Within r2SCAN+rVV10, one CO2 molecule in GeS₂ in the amorphous state (at one cell's bottleneck, centred 2.52 Å from the nearest atom of the undisturbed glass, closest contact O to S 2.88 Å, at the transition state) (remark: a learned potential made the glass; the barrier is only a lower bound for its path) is found to have a guest harm. vib. freq. (highest, glass fixed) of 2400 cm-1, a 2nd highest harmonic eigenfrequency of the guest with the glass immobilised of 1350 cm-1, a 3rd highest harmonic frequency of the guest (host atoms fixed) of 620 cm-1, a guest harm. vib. freq. (4th highest, glass fixed) of 580 cm-1, a guest harm. vib. freq. (5th highest, glass fixed) of 210 cm-1 and a guest harm. vib. freq. (6th highest, glass fixed) of 150 cm-1.

One Kr atom in Y₂Si₂O₇ in the amorphous state (at one cell's lowest site, centred 2.43 Å from the nearest atom of the undisturbed glass, closest contact Kr to O 2.86 Å, at rest) was studied in r2SCAN+rVV10 (remark: a learned potential made the glass; bonds of the glass change), where its guest harm. vib. freq. (highest, glass fixed) equals 160 cm-1, its 2nd highest harmonic eigenfrequency of the guest with the glass immobilised equals 110 cm-1 and its 3rd highest harmonic frequency of the guest (host atoms fixed) equals 100 cm-1.

One Ne atom in HfAl₂O₅ in the amorphous state (at one cell's bottleneck, in a ring of 3 Al, 1 Hf and 4 O atoms, centred 2.01 Å from the nearest atom of the undisturbed glass, closest contact Ne to O 2.18 Å, at the transition state) was studied in r2SCAN+rVV10 (remark: a learned potential made the glass; bonds of the glass change), where its guest harm. vib. freq. (highest, glass fixed) equals 460 cm-1 and its 2nd highest harmonic eigenfrequency of the guest with the glass immobilised equals 370 cm-1.